Computed values

Q: What does HISS give for the (001) surface plane of scandium bismuth oxide (ScBiO3) (P21/c, No. 14) (thickness t = 11.3 Å)?
A: The electron affinity is 1.9 eV.

Task: estimate the HISS result for AlLiSi2O6(001) surface (C2/c, No. 15) (thickness t = 4.9 Å).
Answer: electron affinity 2.5 eV

Task: estimate the rVV10 result for a sheet of CrTe2I (C2/m, No. 12) (2-layer stack).
Answer: electron affinity 4.6 eV

Task: estimate the HISS result for V(Sb)× in a sheet of SbAsO3 (supercell size: 30 atoms) (remark: doubtful).
Answer: electron affinity 5.2 eV

Task: estimate the HSE12s result for a sheet of HfTiS2Se2.
Answer: electron affinity 5.2 eV

Q: What does DFT-HSE06 give for Al2Ga3PSb4(11-20) surface (R3m, No. 160) (thickness t = 4.2 Å)?
A: The electron affinity is 3.6 eV.

Q: What does r2SCAN+D3(BJ) give for a sheet of HfSe2 (hafnium diselenide)?
A: The electron affinity is 4.9 eV.

Task: estimate the HSEsol result for the (10-10) surface plane of strontium tin selenide (SrSn2Se3) (P-3m1, No. 164) (thickness t = 3.7 Å).
Answer: electron affinity 4.0 eV

Task: estimate the r2SCAN+D3(BJ)-ATM result for a sheet of ordered MoS0.5Te1.5 (remark: doubtful).
Answer: electron affinity 4.2 eV

Q: What does r2SCAN+D3(BJ) give for GaIn2AsSb2(100) surface (I-4m2, No. 119) (thickness t = 4.4 Å)?
A: The electron affinity is 3.9 eV.

Q: What does rev-vdW-DF2 give for a sheet of Sc2S3 (scandium(III) sulfide) (P-3m1, No. 164) (1-layer)?
A: The electron affinity is 5.2 eV.

Task: estimate the vdW-DF3-opt2 result for the (100) surface of Hg5S2Se2Te (I-4m2) (8.7 Å film).
Answer: electron affinity 5.0 eV